First-principles data

compound & case & method & remark & average Born effective charge of Mo along the a axis [e] & average Born effective charge of Mo along the b axis [e] & average c-axis Born charge of molybdenum [e] & average Born effective charge of O along the a axis [e] & average Born effective charge of O along the b axis [e] & average c-axis Born charge of oxygen [e] \\
\hline
anatase TiO₂ co-doped with 2 Sc and 1 Mo on Ti sites per 8 formula units & lowest arrangement found, stress-free, space group Cm, the ideal anatase cell's axes a ≤ b & PBEsol on r2SCAN+rVV10 geometries & not checked against measurements & 6.95 & 7.26 & 7.14 & -3.06 & -2.99 & -2.67 \\